Calculated properties

Pt(111)/w-Al₀.₆₇Sc₀.₃₃N(0001)/Pt(111) capacitor in short circuit, 8 cation planes thick, ordered alloy with zigzag chains of the rarer cation, fcc Pt strained to fit the film, single domain, with 1/3 O added for each outermost cation at its top interface, polarized away from the top interface by r2SCAN+rVV10 (remark: not checked against measurements; an interface reacted) → P_⊥ (E = 0, mid-film structure, vs. layered hexagonal) 110.8 μC/cm², electric flux density at the center of the film 112.9 μC/cm², ε_zz at the film center (relative to bulk at the same in-plane lattice) 0.5 %
a shorted capacitor of tetragonal (P4mm) BaTiO3 (001) between VN(001) electrodes, 16 cation planes thick, ending in TiO2 below and BaO above, rock-salt VN strained to fit the film, abrupt single-domain model, polarized away from the top interface by r2SCAN+rVV10 (remark: not checked against measurements; carriers spilled into the film in r2SCAN+rVV10, so barriers and fields reflect a pinned band edge, not the interface) → polarization perpendicular to the film for the geometry of its central layers, taken at zero electric field 36.4 μC/cm², electric flux density at the center of the film 36.9 μC/cm²